{"formula": "MoB2", "sg": "P63/mmc", "case": "neutral B vacancy (site 3 of 3), 48-atom cell, B-rich", "xc": "rev-vdW-DF2", "remark": "doubtful: it includes the strain energy of another functional's geometry", "formation energy E_f [eV]": 0.63}
{"formula": "InGaO3", "sg": "Cm", "case": "neutral interstitial copper, 30-atom supercell, elemental reference states", "xc": "DFT-PBEsol", "formation energy E_f [eV]": 2.32}
{"formula": "LuScSi2O7", "sg": "C2", "case": "neutral vacancy on the oxygen sublattice (site 1 of 4), 33-atom supercell, elemental reference states", "xc": "MACE-MPA-0 (machine-learned potential)", "formation energy E_f [eV]": 6.27}
{"formula": "NiTi", "sg": "P21/m", "case": "neutral vacancy on the nickel sublattice, biaxially strained by -1.5% in the (010) plane, supercell of 24 atoms, titanium-rich", "xc": "PET-OMat-S (machine-learned potential)", "formation energy E_f [eV]": 1.09}
{"formula": "Ba3SrSi8", "sg": "R32", "case": "neutral vacancy on the silicon sublattice (site 1 of 2), 24-atom supercell, elemental reference states", "xc": "DFT-PBEsol", "formation energy E_f [eV]": 1.10}
{"formula": "Zn3S2Se", "sg": "P3m1", "case": "neutral interstitial zinc, 36-atom supercell, elemental reference states", "xc": "DFT-r2SCAN", "formation energy E_f [eV]": 3.31}
{"formula": "WMoTe4", "sg": "P-3m1", "case": "neutral tungsten antisite on the tellurium site (site 2 of 4), 36-atom supercell, elemental reference states", "xc": "DFT (LDA)", "remark": "doubtful: it includes the strain energy of another functional's geometry", "formation energy E_f [eV]": 4.72}
{"formula": "HfNCl", "sg": "R-3m", "case": "neutral interstitial fluorine, 24-atom supercell, elemental reference states", "xc": "SevenNet-l3i5 (machine-learned potential)", "remark": "doubtful: it includes the strain energy of another functional's geometry", "formation energy E_f [eV]": -0.84}
{"formula": "C49 TiSi2", "sg": "Cmcm", "case": "neutral interstitial boron, Si-rich environment, 30 atoms per supercell", "xc": "LAK", "remark": "doubtful: it includes the strain energy of another functional's geometry", "formation energy E_f [eV]": 2.78}
{"formula": "K6MgO4", "sg": "P63mc", "case": "neutral interstitial lithium, 44-atom supercell, elemental reference states", "xc": "DFT-r2SCAN", "formation energy E_f [eV]": 1.26}
{"formula": "Al2Se3", "sg": "Cc", "case": "neutral vacancy on the selenium sublattice (site 1 of 3), Al-rich environment, 30 atoms per supercell", "xc": "DFT-PBEsol", "formation energy E_f [eV]": 0.63}
{"formula": "Nb2GaC MAX phase", "sg": "P63/mmc", "case": "neutral Nb vacancy, 32-atom cell, from the pure elements", "xc": "DFT-PBE", "formation energy E_f [eV]": 3.55}
{"formula": "C15 ScAl2", "sg": "Fd-3m", "case": "neutral aluminum antisite on the scandium site, Sc-rich environment, 24 atoms per supercell", "xc": "DFT-PBEsol", "formation energy E_f [eV]": 2.46}
{"formula": "Ru", "case": "neutral lattice vacancy, 36-atom supercell, elemental reference states", "xc": "DFT-PBEsol", "formation energy E_f [eV]": 3.04}
{"formula": "PbSn2SSe2", "sg": "P-3m1", "case": "neutral vacancy on the tin sublattice, 24-atom supercell, elemental reference states", "xc": "WC", "remark": "doubtful: it includes the strain energy of another functional's geometry", "formation energy E_f [eV]": 1.16}
{"formula": "ScInAl2O6", "sg": "R3", "case": "neutral In-on-Sc antisite, 40-atom cell, from the pure elements", "xc": "DFT-PBEsol", "formation energy E_f [eV]": 4.96}